{"formula": "Ba2LaYSe4", "sg": "P2/m", "case": "neutral Y-on-Ba antisite (site 2 of 2), 32-atom cell, from the pure elements", "xc": "r²SCAN", "formation energy E_f [eV]": 1.07}
{"formula": "tantalum niobium phosphide (TaNbP₂)", "sg": "Pc", "case": "Sb_P (next to 1 Nb and 5 Ta), 1 in 16", "xc": "HSE06", "energy of substitution [eV]": 2.92}
{"formula": "intermetallic AuCu₂Sn₄(101̄1) surface", "sg": "R3̄m", "case": "11.2 Å film", "xc": "r²SCAN", "calculated electronic band gap [eV]": 0.00}
{"formula": "intermetallic La₃Pt₂CuIn₃(101̄0) surface", "sg": "P6̄2m", "case": "20.0 Å film", "xc": "r2SCAN+SOC", "remark": "doubtful: it includes the strain energy of another functional's geometry", "γ_surf [J m-2]": 1.19}